Calculated properties

MgPb2I6 [C2/m] (-3% uniaxial strain along [010]) was studied in rVV10 (remark: without LO-TO splitting), where its ω<sub>max</sub>(Γ) equals 201 cm-1.